Calculated properties

- Si(110), with one H on each top Si atom, etch step (*Si)(*SiH)SiF2 + HF(g) + NH3(g) → (*Si)SiF3 + *SiH2 + NH3(g) (HF breaking the Si-Si chain bond, with NH3 as the proton's relay; once the site has reacted with 1 HF), 1.25 nm² cell: r2SCAN+rVV10 (remark: this method missed its lab check on barriers) activation barrier (from an intermediate) 0.82 eV, E_TS (relative to separated reactants) -0.21 eV, backward barrier from the surface-bound products 0.92 eV, overall energy barrier (largest increase from any state to a subsequent one, including desorption) 0.82 eV
- methylated amorphous SiO2 (a model of SiOCH), with 2.8 Si-CH3 and 1.4 OH per nm², carrying the product of O-H* + RuCpEt(CO)2 → O-RuEt(CO)2* + CpH, reaction RuEt(CO)2* + H2 → RuH(CO)2* + C2H6, 1.45 nm² cell: HSE06-D3(BJ)//r2SCAN+rVV10 (remark: not checked against measurements; one patch of a glass that a learned potential made; the adsorbed molecule has a nearly broken bond; the slab may have a lower form) energy barrier with respect to the adsorbed state 0.11 eV